O6 Pd2 Ra1 Sr1 (P3m1) was studied in r²SCAN+D3(BJ) (remark: doubtful: the cell and its end members may not have kept one structure), where its energy of mixing from RaPdO3 and SrPdO3 in the P63mc structure equals 18.78 meV/atom.